InGaZnO4 (amorphous), Zn atom (neighbours O at 1.92, 2.00 and 2.01 Å; H at 1.75 Å; nearest metal In at 2.96 Å; 1.75 Å from the defect) at interstitial H (charge -1; as H on metal; nearest metals Zn at 1.7 Å, In at 2.1 Å, Zn at 2.9 Å, Ga at 3.0 Å and In at 3.2 Å); r2SCAN ΔSCF (remark: not checked against measurements; a learned potential made the glass; usually not the lowest form at this charge; includes a lasting rearrangement of the glass; without the cell's charged background, about 0.2 eV higher per unit of positive charge); ΔBE(Zn 2p) relative to the Zn mean in the defect-free film 0.17 eV
Si(001)-2×1 with adsorbed H on all spectator sites, band of the antisymmetric Ge-Si stretch of Si bonded to two Cl and two Ge (one mode per cell) at the reacting site after the step SiCl2(g) → SiCl2* (at the two atoms of one dimer (bare Ge and bare Ge)), cell covering 2.4 square nanometres; PBEsol (remark: the product may have lower forms); mean length of the bonds involved in the stretch 2.352 Å
Pt grown pseudomorphically on Au(111); PBEsol (remark: the same calculation in r2SCAN+rVV10 missed its lab check on wetting; the program warned about an electronic state); average energy per atom to desorb the whole first monolayer as free atoms 5.95 eV
bcc Nb Σ3[1-10](77-2)/(1 1 10) ATGB; r2SCAN (remark: not checked against measurements); reversible work of separation into plain, relaxed crystal faces 4.03 J/m²; perfect-crystal cleavage energy for the planes of the boundary 4.93 J/m²